bare amorphous InGaZnO4, surface Zn atom (bonded to 3 O, and to N of the adsorbate; 1.2 Å below the adsorbate-free surface's top heavy atom) beside reacted Ti(NMe2)4 (split into C6H18N3Ti (on O and Zn) and C2H6N (on Ga)), coverage 0.86 per nm² | HSE06 ΔSCF on r2SCAN+rVV10 geometries (remark: its lab check passed, but had no case like this; one small patch, and a learned potential made the glass; other products may be lower) | core-level Zn 2p3/2 binding-energy shift (relative to the substrate's own line): 0.31 eV
hydroxyl-covered wurtzite-type ZnO(0001) bearing 5.6 bridge-bonded OH groups per square nanometer, surface Zn atom (bonded to 4 O; 1.3 Å below the adsorbate-free surface's top heavy atom; one of 2 alike) beside intact adsorbed MeOH, coverage 0.92 × 10¹⁴ cm⁻² | PBEsol ΔSCF on r2SCAN+rVV10 geometries (remark: the slab has an unscreened polarization field; the slab's own field lowers the top's lines by roughly 0.2 eV against the substrate's; a bond of the surface opens) | core-level Zn 2p3/2 binding-energy shift (relative to the substrate's own line): 0.24 eV